When the gas-phase dissociation W(C6H6)2⁺ → W(C6H6)⁺ + C6H6 is calculated with ωB97M-V//ωB97X-D3(BJ) (remark: not checked against measurements), the E_diss at 0 K is 4.79 eV.
When the gas-phase dissociation Ge(OMe)3⁻ → Ge(OMe)2⁻ + OCH3 is calculated with ωB97M-V//ωB97X-D3(BJ) (remark: not checked against measurements), the E_diss at 0 K is 3.80 eV.
When the gas-phase dissociation TiCl3(acac)⁻ → TiCl2(acac) + Cl⁻ (acac: acetylacetonato) is calculated with ωB97M-V//ωB97X-D3(BJ) (remark: not checked against measurements; far from the other functionals), the E_diss at 0 K is 1.83 eV.
When the gas-phase dissociation GaCl2(NHtBu)⁺ → GaCl2 + NHtBu⁺ (rearranged) is calculated with ωB97M-V//ωB97X-D3(BJ) (remark: not checked against measurements; the ion is at best metastable), the E_diss at 0 K is -0.29 eV.
When loss of F⁺ from gas-phase C₂F⁺ leaving neutral C2 (parent molecule: fluoroethynyl radical) is calculated with ωB97M-V//ωB97X-D3(BJ) (remark: not checked against measurements; unsure, as CCSD(T) disagrees), the E_diss at 0 K is 11.44 eV.
We ran ωB97M-V//ωB97X-D3(BJ) on the gas-phase dissociation ZnCl2(PMe3)⁺ (in loosely held pieces) → ZnCl(PMe3)⁺ + Cl (remark: not checked against measurements) and found that its E_diss at 0 K is 1.46 eV.
When the gas-phase dissociation GaMe2(vinyl)⁺ → GaMe(vinyl)⁺ + CH3 is calculated with ωB97M-V//ωB97X-D3(BJ) (remark: not checked against measurements), the E_diss at 0 K is 0.56 eV.
We ran ωB97M-V//ωB97X-D3(BJ) on the gas-phase dissociation GaH2⁺ → GaH + H⁺ (remark: not checked against measurements) and found that its E_diss at 0 K is 8.11 eV.